* magnesium zinc vanadium oxide Mg₂Zn₇V₆O₂₄ (space group I4̄): HSE06 ΔEf -2.15 eV/atom
* calcium palladium oxide CaPd₃O₄ (space group Pm3̄n): r2SCAN net magnetization 0.00 μB per atom
* Cs-K-Bi compound Cs₂KBi (space group P6₃/mmc), temperature: 300: r2SCAN+rVV10 lattice thermal conductivity along the most conductive direction at 300 K (BTE, r2SCAN) 0.51 W/(m K), κL (avg., isotopically pure, 300 K, r2SCAN-BTE) 0.49 W/(m K), four-phonon (4ph) share of scattering among the phonons responsible for heat transport at 300 K from the Peierls–Boltzmann equation in r2SCAN 17.4 %, thermal-conductivity-weighted median phonon mean free path at 300 K from r2SCAN BTE calculations 10.2 nm, r2SCAN-BTE κl ∥ a at 300 K 0.48 W/(m K), r2SCAN lattice thermal conductivity κL in the b direction at 300 K from the phonon Boltzmann equation 0.48 W/(m K)
* Sr₆La₃Ga₂GeV₆O₂₇ (space group P3̄1m): r2SCAN bulk modulus K 194 GPa